Computed values

Q: What does rMS-RPBEl give for a neutral Nb-on-Ta antisite (3-fold site) in TaNbC2 (space group P31m) (36-atom cell, from the pure elements) (remark: doubtful: it includes the strain energy of another functional's geometry)?
A: The E_form is -0.16 eV.

Task: estimate the DFT (r2SCAN) result for a neutral W-on-Ru antisite in W2Ru3Ir3 (space group P-6m2) (24-atom cell, from the pure elements).
Answer: E_form 0.90 eV